Computed values

Task: estimate the PBEsol result for Sr2H2ClBr (P4mm, tetragonal) (+2.25% shear strain between [110] and [001]).
Answer: mean distance to the closest neighbouring atom 2.662 Å, d_min(H–first shell) 2.449 Å and longest H bond length in the first coordination shell 2.489 Å